Computed values

Formula; Symmetry; System; Theory; Remark; Result
Ru1 Se1 Te1(1 0 0) surface; P21/c; 12.3 Å film; optB86b-vdW; -; ionization energy 4.8 eV
cesium thallium oxide CsTlO2; C2/m; -; r²SCAN; -; volume 18 Å³/atom
Ca1 Cl1 S1; C2/m; -; HSE06+D3; -; volume 23 Å³/atom
indium manganese zinc fluoride In2MnZnF6; Fm-3m; Sb at the Mn position, 1 in 4; r²SCAN; doubtful: the moment doesn't fit the electron count, so bands are partly filled on this k-mesh; "net spin moment of the cell 14.59 μB; largest spin moment on one atom 4.429 μB"